Simulation summary

1. amorphous InGaZnO4 of low density (4.75 g/cm³), O atom (bonded to 3 In and 1 Zn at 1.94 to 2.28 Å), defect-free, quenched sample 1: HSE06 on r2SCAN geometries (remark: such values missed their lab check; a learned potential made the glass) ¹⁷O QCC (C_Q) 3.38 MHz